Ru(0001) with 6.0×10¹⁴ Cl/cm² on its terrace, etch step *RuO2Cl + *Cl → RuO2Cl2(g) (the Ru is an adatom, and takes Cl from the terrace), 1.01 nm² supercell by r2SCAN+rVV10 (remark: the saddle may be that of another motion) -> ruthenium-chlorine distance in the transition-state geometry, for the bond that forms 3.80 Å, Ru-Cl distance at the transition state, a bond that the reaction breaks, shorter of two 2.31 Å, Ru–Cl distance at the saddle point, longer of two bonds broken by the reaction 2.94 Å, lower bound on the barrier's imaginary frequency along the reaction coordinate at the transition state 52 1/cm